{"compound": "SnSi5Ge6", "space_group": "No. 8", "method": "GGA-PBEsol", "formation enthalpy [eV atom⁻¹]": 0.0}
{"compound": "LiBSe2", "space_group": "No. 8", "method": "PET-OMat-S (machine-learned potential)", "formation enthalpy [eV atom⁻¹]": -0.4}
{"compound": "W3VS8", "space_group": "No. 187", "method": "rev-vdW-DF2", "remark": "doubtful: it includes the strain energy of another functional's geometry", "formation enthalpy [eV atom⁻¹]": -1.0}
{"compound": "GaAlNAs", "space_group": "No. 25", "method": "PBE+D3(BJ)", "remark": "doubtful: it includes the strain energy of another functional's geometry", "formation enthalpy [eV atom⁻¹]": -0.4}